DFT results

According to HSE06, MoRu$_2$IrAl$_2$ in I4mm, #107 (remark: doubtful) has a formation energy referenced to the P4/mmm phases of MoIr$_3$Al$_2$ and MoRu$_3$Al$_2$ of -17.11 meV/atom.